First-principles data

DD-r2SCAN + one-dimensional multiphonon theory with HSE06 coupling run on beta-trisilicon tetranitride in P63/m, no. 176, magnesium–vacancy defect pair (Mg_Si–V_N), N site, CN = 3 (Si), d_avg = 1.74 Å, M = 1 μB (q = -2), 0 μB (q = -3) (remark: the pair isn't bound at some charges; other routes probably dominate; the repulsion is overstated; such values missed their lab check badly, and real capture can be far faster) finished: direct non-radiative multiphonon capture cross-section for electrons at 300 K, defect initially in charge state -2 = 5.1e-23 cm²
r2SCAN-D4//ωB97X-D3(BJ) run on gas-phase dissociation SnCl(OMe) → Sn(OMe) + Cl (remark: not checked against measurements) finished: bond cleavage energy at 0 K = 4.21 eV
PBE0-D3(BJ)//ωB97X-D3(BJ) run on gas-phase dissociative ionization e⁻ + SiMeBr2 → SiMeBr + Br⁺ + 2 e⁻ (remark: not checked against measurements) finished: thermochemical threshold at 0 K = 14.61 eV
scalar-relativistic r2SCAN run on calcium–selenium neutral-atom pair in isolation, lowest state found, impact parameter b = 0, vs. E_cm (remark: not checked against measurements) finished: distance of closest approach r_0 at E = 1 eV = 1.841 Å, distance of closest approach r_0 at E = 3 eV = 1.763 Å, distance of closest approach r_0 at E = 10 eV = 1.589 Å, distance of closest approach r_0 at E = 30 eV = 1.335 Å, distance of closest approach r_0 at E = 100 eV = 1.041 Å, distance of closest approach r_0 at E = 300 eV = 0.779 Å
LC-ωPBE-D3(BJ)/SMD//B3LYP-D4 with no outer waters run on aqueous conversion of [Mo(OH)3(H2O)3]⁺ (distorted octahedral, triplet) to [Mo(OH)3(H2O)2]⁺ (trigonal bipyramidal, triplet), balancing H2O in the liquid state (remark: not checked against measurements) finished: ΔG° at 25 °C = -3.6 kJ mol⁻¹
PBEsol (partly with r2SCAN force constants) + T-matrix and Boltzmann transport run on zinc-blende GeSi in F-43m, Pd on Ge's site, ordered model, neutral (remark: the same calculation in r2SCAN missed its lab check; rough, as its electronic state depends on the k-points; the real, disordered material conducts heat much less well; the force constants are rough) finished: n_defect for a 10% reduction in κ_L at 300 K = 6.6e+17 cm⁻³, n_defect for a 50% reduction in κ_L at 300 K = 1.4e+19 cm⁻³
harmonic transition-state theory on rev-vdW-DF2 run on reaction Co(Me-amd)2* → Co(CH3NC(CH3)NCH2)(Me-amd)* + H* on Co/Si-terminated CoSi(100) precovered with 6.4 Cl per nm², 1.56 nm² cell, Me-amd: N,N'-dimethylacetamidinate (remark: this method missed its lab check on clean surfaces' barriers; may be too fast, as any rise to the separated fragments isn't counted) finished: log10 k_fwd (s⁻¹) at 200 °C = 2.4, log10 k_fwd (s⁻¹) at 300 °C = 4.3, log10 k_fwd (s⁻¹) at 400 °C = 5.7, log₁₀ of the reaction probability per gas-surface collision at 300 °C, without blocking by the layer = -0.3
PBE0-D3(BJ)//ωB97X-D3(BJ) run on gas-phase dissociative ionization e⁻ + GeMeI → GeI + CH3⁺ + 2 e⁻ (remark: not checked against measurements) finished: thermochemical threshold at 0 K = 12.56 eV
rev-vdW-DF2 run on F atom adsorbed on the Ir(111) surface finished: shortest F–Ir bond length between adsorbate and surface = 1.96 Å
harmonic transition-state theory on optB88-vdW//rev-vdW-DF2 run on reaction Ta((CH3)3CN)(N(CH3)2)3* → Ta((CH3)3CN)(CH3NCH2)(N(CH3)2)2* + H* on Al-terminated Al3Ta(110) (remark: the same calculation in rev-vdW-DF2 missed its lab check on barriers; the barrier may be too low, as DFT didn't follow the whole path) finished: log10 k_fwd (s⁻¹) at 200 °C = 1.0, log10 k_fwd (s⁻¹) at 300 °C = 3.0, log10 k_fwd (s⁻¹) at 400 °C = 4.4, lg(k_rev/s⁻¹) at 300 °C, site-normalised, unit coverages = 2.5, log₁₀ of the surface reaction probability per collision from the gas phase at 300 °C = 0.0
RPBE on rescaled r2SCAN geometries run on AuAl2 in Fm-3m, O trapped at a vacancy of Al, O next to 3 Al, one Au atom moved from its own site to a site of Al, including the vacancy's formation, O taken from H2O with release of H2, removed Al referred to the pure element (remark: not checked against measurements) finished: solution energy E_sol excluding zero-point energy = 1.58 eV, solution energy with zero-point vibrational energy (ZPVE) evaluated at the r2SCAN level = 1.36 eV
transition-state theory on r2SCAN+rVV10 run on (0001) surface of fluorinated α-Al2O3, 15.3 F atoms/nm², ligand transfer F* + Al(CH3)3 → CH3* + AlF(CH3)2, which hands CH3 to a top Al atom (originally bonded to 3 O and 3 F), in-plane supercell area: 1.37 nm2 (remark: this method missed its lab check on barriers; a surface atom is also pulled from its site; the products lie above the transition state) finished: log10 of the unimolecular rate constant in s⁻¹ at 150 °C, adsorbed state to transition state = -3.8, log10 of the unimolecular rate constant in s⁻¹ at 250 °C, adsorbed state to transition state = -0.6, log10 of the unimolecular rate constant in s⁻¹ at 350 °C, adsorbed state to transition state = 1.6
r2SCAN ΔSCF on r2SCAN+rVV10 geometries run on pristine β-Ga2O3(010), surface Ga atom (bonded to 3 O; 0.4 Å below the surface's top heavy atom; one of 4 alike) (remark: its lab check passed, but had no case like this; the surface is metastable, as it has a lower form) finished: E_B(Ga 2p3/2) − E_B(substrate Ga 2p3/2) = 0.50 eV, Ga 2p3/2 XPS shift due to initial-state effects, measured from the substrate's own peak = 0.53 eV, final-state contribution to the Ga 2p3/2 core-level shift relative to the substrate peak = -0.03 eV
r2SCAN-D4/SMD//B3LYP-D4 run on H2O2 + Ti(OH)2(OOH)(NHTi(OH)3) → Ti(OH)2(OOH)2 + Ti(OH)3(NH2) (in water), 1 molar in pure water, molecules treated as undissociated, explicit solvent omitted (remark: checked against only a few measurements) finished: ΔG_rxn at 25 °C = -60.6 kJ mol⁻¹
transition-state theory on RPBE//r2SCAN+rVV10 run on H/Si(110) surface, H-covered everywhere but the reaction site, reaction I* + H* → HI(g) (recombinative desorption) at two bonded surface atoms (Si-I and Si-H), 1.25 nm² simulation cell (remark: r2SCAN+rVV10 missed its lab check on barriers; the products lie above the transition state) finished: log10 of the rate constant in s⁻¹ at 400 °C = -4.6, log10 of the rate constant in s⁻¹ at 600 °C = -0.2, log10 of the rate constant in s⁻¹ at 800 °C = 2.5, log10 of the rate constant in s⁻¹ at 1000 °C = 4.4
rev-vdW-DF2 with HSE06 band edges run on tetragonal barium metatitanate, niobium replacing titanium (Nb_Ti), using elemental reference phases for the atomic chemical potentials (remark: the perfect host is probably unstable at 0 K; not checked against measurements) finished: defect formation energy at mid-gap = -0.09 eV, thermodynamically stable charge state at E_F = E_VBM + E_g/2 = 1 e
BEEF-vdW on rev-vdW-DF2 geometries run on bare (-111) surface of the monoclinic polymorph of HfO2, ordered monolayer of the carboxylic acid C13H26O2 (R-COOH → RCOO* + H*, R = dodecyl, H* on a surface anion), surface density 4.58 molecules per nm², 2 in each cell (remark: not checked against measurements) finished: ΔE_rxn per molecule (vs uncoated surface + gas, negative if favourable) = -2.21 eV
B2GP-PLYP-D3(BJ)//ωB97X-D3(BJ) run on gas-phase dissociative electron attachment e⁻ + Ta(NtBu)(NEt2)2 → Ta(NtBu)(NEt2) + NEt2⁻ (remark: not checked against measurements) finished: thermochemical threshold at 0 K = 3.32 eV
PBEsol ΔSCF on HSE06 geometries run on HfO2-on-SiO2 dielectric stack on the (110) surface of silicon, Hf atom (bonded to 6 O at 2.01 to 2.20 Å; 5.0 Å into the amorphous HfO2 from the SiO2/HfO2 interface nearest the channel's upper face) in a stack (remark: atoms' shifts narrowly missed their lab check; one small model of the interface; a final state kept from drawing electrons into an empty level; the frozen core made Hf's shifts 21% too large in test molecules) finished: Hf 4f BE shift (reference: mean peak position inside the amorphous HfO2 film) = 0.14 eV, initial-state contribution to the Hf 4f core-level shift relative to the mean line inside the amorphous HfO2 = 0.19 eV, final-state (relaxation) component of the Hf 4f chemical shift referenced to the mean peak position inside the amorphous HfO2 = -0.05 eV
rev-vdW-DF2 run on reaction cyclo[CH2CH2CH2CH2CH2CH]* → cyclo[CH2CH2CH2CH2CHCH]* + H* on Si-terminated C49-TiSi2(021) (axes a < c < b) (remark: this method missed its lab check) finished: forward activation barrier from the adsorbed reactant = 1.35 eV
r2SCAN-D4//PBE0-D3(BJ) run on gas-phase reaction BH2(NHMe) → BH3 + HN=CH2 (remark: not checked against measurements; the saddle lies below the separated products) finished: ΔH‡_298K for a single step = 227.3 kJ mol⁻¹
PBE0-D3(BJ)//ωB97X-D3(BJ) run on gaseous Ge(O)H2, name: dihydridooxogermanium finished: ionisation energy (vertical) = 9.95 eV
transition-state theory on HSE06-D3(BJ)//r2SCAN+rVV10 run on a-SiO2 with 4.1 surface OH sites per nm², etch step (*O)Si(OH)3 + H2O(g) → *OH + Si(OH)4(g) (H2O breaking the last Si-O back bond, with a neighbouring group of the surface as the proton's relay; once the site has reacted with 2 H2O), four-coordinate Si site, Si-O = 1.62/1.63/1.63/1.63 Å in the initial state, 1.63 Å bond dissociates, 1.45 nm² periodic cell (remark: r2SCAN+rVV10 missed its lab check on barriers; one patch of a glass that a learned potential made; one site of one small amorphous model; the surface is metastable, as it has a lower form) finished: log10 of the forward rate per vacant site (s⁻¹) from the gas at a reactant partial pressure of 1 Torr and 250 °C = -9.3, log10 of the forward rate per vacant site (s⁻¹) from the gas at a reactant partial pressure of 1 Torr and 600 °C = -5.4, common logarithm of the rate coefficient in s⁻¹ for crossing the barrier from the adsorbed state at 25 °C = -16.6, common logarithm of the rate coefficient in s⁻¹ for crossing the barrier from the adsorbed state at 250 °C = -4.8, common logarithm of the rate coefficient in s⁻¹ for crossing the barrier from the adsorbed state at 600 °C = 1.3
DFT (LDA) run on Sr-doped tetragonal (P42/nmc) Hf0.5Zr0.5O2 with Sr on 3.12% of cation sites and compensating vacancies on 1.56% of O sites, polar-phase (001) in-plane lattice, ε_∥ = 0%, this phase in its lowest-energy epitaxial orientation, single quasirandom Zr16Hf15SrO63 supercell (remark: not checked against measurements; the tetragonal cell is distorted, and is tetragonal only on average) finished: average high-frequency dielectric constant ε_∞ = 5.27
RPBE//PBE0-D3(BJ) run on the gas-phase reaction Al(N(CH3)2)2F → AlH(N(CH3)2)F + CH3NCH2 (remark: not checked against measurements) finished: Δ_rH(298 K) = 121.4 kJ mol⁻¹
LAK on r2SCAN geometries run on amorphous In-Ga-Zn oxide (In:Ga:Zn = 3:1:2), O atom (bonded to 3 In and 1 Zn; 2.92 Å from the defect) at an O vacancy (charge 0; the missing O was bonded to 2 In and 2 Zn; nearest metals Zn at 1.7 Å, In at 2.0 Å, Zn at 2.3 Å, In at 2.5 Å and In at 3.2 Å) (remark: such values missed their lab check; a learned potential made the glass; it may ionize in a larger cell) finished: C_Q(¹⁷O) = -1.99 MHz
PBE0-D3(BJ)//ωB97X-D3(BJ) run on gas-phase DEA reaction C6HF5 + e⁻ → C6F5 + H⁻, parent molecule: pentafluorobenzene (remark: not checked against measurements) finished: thermochemical threshold at 0 K = 4.34 eV
DFT-r2SCAN run on amorphous InGaZnO4, O atom (bonded to 1 In, 1 Ga and 1 Zn; 2.42 Å from the defect) at interstitial H (charge +1; as a hydroxyl; nearest metals Ga at 2.6 Å, In at 2.6 Å, Zn at 2.6 Å, Zn at 2.9 Å and Ga at 3.2 Å) (remark: such values missed their lab check; a learned potential made the glass; includes a lasting rearrangement of the glass) finished: C_Q(¹⁷O) = 5.41 MHz, asymmetry parameter η of the electric field gradient tensor = 0.28
PBE0-D3(BJ)/SMD//B3LYP-D4 run on SiH2(GeH3)-GeH3 + HF2⁻ + NH4⁺ reaction (aqueous, Si-Ge cleavage, SiGe cluster model), with 3 extra water molecules treated explicitly, 1 mol L⁻¹ preassembled etchant, via an associative pathway (remark: this method missed its lab check) finished: ΔG_RC relative to isolated reactants (T = 25 °C) = 25.2 kJ mol⁻¹, Gibbs free energy of the first transition state (Si-F bond formation and 2 H transfers) relative to the separated reactants at 25 °C = 76.2 kJ mol⁻¹, relative free energy ΔG of the adduct IM1 at 25 °C (separated reactants taken as zero) = 61.7 kJ mol⁻¹, Gibbs energy of the 2nd intermediate with respect to the infinitely separated reactants at 25 °C (bond ruptured, new group attached to the centre) = 87.3 kJ mol⁻¹, Gibbs free energy change ΔG from the free reactants to the 3rd intermediate (bond broken, central atom bearing a new group) at 25 °C = 87.5 kJ mol⁻¹, G(product complex) − G(separated reactants) at 25 °C = -26.6 kJ mol⁻¹
RPBE at r2SCAN's lattice run on 4H-carborundum in P63mc, no. 186, hydrogen–nitrogen defect pair (H_i–N_i), 4H polytype, charge +1, Cs symmetry, local vibrational mode: the 3rd highest of 5, mainly a stretch of C-N finished: mode frequency (harmonic) = 1357 1/cm
RPBE ΔSCF on r2SCAN+rVV10 geometries run on clean (111) surface of rhodium, O atom (bonded to C; O-C 1.14 Å; one of 2 alike) of intact adsorbed dicobalt hexacarbonyl tert-butylacetylene, 1.01 nm⁻² coverage (remark: not checked against measurements; at best metastable, as a reacted form is lower) finished: core-level O 1s binding-energy shift (relative to O bonded to C in gaseous CCTBA, after adding the adsorbate-free surface's work function) = -1.78 eV
ωB97M-V//ωB97X-D3(BJ) run on gas-phase dissociative ionization e⁻ + Ga(tBu)3 → Ga(tBu)2 + tBu⁺ + 2 e⁻ (remark: not checked against measurements) finished: thermochemical threshold at 0 K = 9.18 eV